| compound | functional | remark | result |
|---|---|---|---|
| β-AlIn0.5Ga0.5O3/β-Al1.5In0.25Ga0.25O3 on β-Ga2O3(001) | a dielectric-dependent hybrid+SOC | - | electron barrier from the first layer into the second 0.713 eV; calculated first layer's gap 5.14 eV; calculated second layer's gap 6.21 eV |
| AlxGa1−xSb (x = 0.4375)/GaSb heterojunction, strained to GaSb (001) | HSE06+SOC | - | electron barrier from the first layer into the second -0.340 eV; hole barrier from the first layer into the second -0.190 eV; calculated first layer's gap 1.12 eV; calculated second layer's gap 0.589 eV |
| CdS1−xSex (x = 0.75)/MgS1−xTex (x = 0.75) heterojunction, strained to CdSe (110) | HSE06+SOC | - | electron barrier from the first layer into the second 1.55 eV; hole barrier from the first layer into the second -0.214 eV; calculated first layer's gap 1.45 eV; calculated second layer's gap 2.78 eV |
| AlAs1−xSbx (x = 0.75)/InxAl1−xP (x = 0.875) heterojunction, strained to AlAs0.25Sb0.75 (110) | HSE06+SOC | - | electron barrier from the first layer into the second -0.872 eV; hole barrier from the first layer into the second 0.459 eV; calculated first layer's gap 1.48 eV; calculated second layer's gap 1.06 eV |
| AlN/AlxGa1−xN (x = 0.0625) heterojunction, strained to AlN (0001) | HSE06+SOC | - | electron barrier from the first layer into the second -1.35 eV; calculated first layer's gap 5.64 eV; calculated second layer's gap 3.45 eV |
| In0.0625Al0.4375Ga0.5N/GaN on GaN(0001) | HSE06+SOC | - | electron barrier from the first layer into the second -0.318 eV; calculated first layer's gap 3.83 eV; calculated second layer's gap 3.22 eV |
| In0.5Al0.25Ga0.25As/AlAs0.5Sb0.5 on In0.5625Ga0.4375As(001) | HSE06+SOC | - | electron barrier from the first layer into the second 0.674 eV; hole barrier from the first layer into the second -0.0993 eV; calculated first layer's gap 0.992 eV; calculated second layer's gap 1.57 eV |
| K0.5Ag0.5NbO3/NaTa0.25Nb0.75O3 on SrTiO3(001) | a dielectric-dependent hybrid+SOC | this method failed a lab check: barrier for electrons | electron barrier from the first layer into the second 0.366 eV |
| Al0.75Ga0.25As0.6875P0.3125/Al0.1875Ga0.8125As0.1875P0.8125 heterojunction, strained to GaAs (001) | HSE06+SOC | - | electron barrier from the first layer into the second -0.00595 eV; hole barrier from the first layer into the second -0.196 eV; calculated first layer's gap 1.91 eV; calculated second layer's gap 1.71 eV |
| β-Al0.25In0.5Ga1.25O3/β-(InxGa1−x)2O3 (x = 0.125) heterojunction, strained to β-Ga2O3 (010) | a dielectric-dependent hybrid+SOC | - | electron barrier from the first layer into the second 0.0941 eV; calculated first layer's gap 4.58 eV; calculated second layer's gap 4.85 eV |
| GaSb/AlAs0.125Sb0.875 on InAs(001) | HSE06+SOC | - | electron barrier from the first layer into the second 0.365 eV; hole barrier from the first layer into the second 0.522 eV; calculated first layer's gap 0.610 eV; calculated second layer's gap 1.50 eV |
| MgSe/MgS heterojunction, strained to Zn0.6875Cd0.3125Se (001) | HSE06+SOC | - | electron barrier from the first layer into the second 0.130 eV; hole barrier from the first layer into the second 0.686 eV; calculated first layer's gap 3.54 eV; calculated second layer's gap 4.36 eV |